DFT results

* delafossite copper gallium oxide (R-3m), O vacancy: r²SCAN with HSE06 band edges (remark: further charges may be stable) N_unpaired (q = +2) 0.00, N_unpaired (q = +1) 1, N_unpaired (q = 0) 0.00
* Sr2TeF2 (I4/mmm), H at an interstitial site: r²SCAN with HSE06 band edges N_unpaired (q = +1) 0.00, N_unpaired (q = 0) 1, N_unpaired (q = -1) 0.00